Calculated properties

At the DFT-PBEsol level, an In₂Te₃ monolayer in the α-In₂Se₃ structural family (in a form with sixfold metals and the middle anion off-centre, on the polar form's lattice) (remark: not checked against measurements; the gap closes away from the polar form, so it's sensitive to the k-mesh) shows an energy relative to the polar form of 27.18 meV per 5-atom cell.
At the DFT-r2SCAN level, an α-In2Se3-type monolayer of In2Se2Te (Se-In-Te-In-Se from the bottom) (in a form that is polar, but stacked as AbBaC, on the polar form's lattice) (remark: not checked against measurements) shows an energy relative to the polar form of 1.51 meV per 5-atom cell.